First-principles data

With r2SCAN+rVV10, we obtain for Sr$_{3}$Bi$_{2}$Si$_{3}$S$_{12}$ (Ia-3d, #230) a ΔE$_{f}$ of -1.20 eV atom⁻¹.
With HSE, we obtain for Cd$_{2}$SiO$_{3}$F$_{2}$ (Cmc2$_{1}$, #36) a computed direct gap E$_{g}$^dir of 4.13 eV, a computed E$_{g}$^SOC of 3.82 eV, a volumetric mass density of 5.59 g/cm3 and an E$_{compound}$ − E$_{competing}$ phases of 81 meV/atom.